- α-potassium lutetium tungstate: PBE+U (remark: the highest of several in any direction) LO phonon at Γ 904 cm⁻¹